Calculated properties

With r²SCAN+rVV10, we obtain for the reaction Ru(PhEt)(Et-chd) → Ru(PhEt)* + Et-chd (Ru(PhEt)(Et-chd) = (1-ethyl-1,4-cyclohexadiene)(ethylbenzene)ruthenium) at a full inhibitor layer of trimethoxy(propyl)silane (bound by Si(nPr)(OMe)3 + H* → SiC5H13O2* + CH4O; 2.8 per nm²) on a-SiO₂ slab with 4.1 surface OH per nm² (slab cell with a surface area of 1.45 nm²) (remark: not checked against measurements; from a constrained structure, not a true saddle; one patch of a glass that a learned potential made; the slab has a lower form) a ΔE_TS (vs. separated reactants) of 5.40 eV and an inhibitor-induced shift in transition-state energy (inhibited minus uninhibited surface, each at its best site) of 5.09 eV.
With r²SCAN+rVV10, we obtain for the reaction Hf(NMe2)4 → Hf(NMe2)3* + NMe2* (Hf(NMe2)4 = tetrakis(dimethylamido)hafnium) at a full inhibitor layer of acetic acid (bound by AcOH → C2H3O2* + ½ H2; 7.6 per nm²) on bare Ru(0001) slab (slab cell with a surface area of 1.57 nm²) (remark: not checked against measurements; from a constrained structure, not a true saddle; the inhibitors move aside, over an unknown barrier) a ΔE_TS (vs. separated reactants) of 4.40 eV, an activation barrier relative to the adsorbed state of 4.98 eV and an inhibitor-induced shift in transition-state energy (inhibited minus uninhibited surface, each at its best site) of 7.59 eV.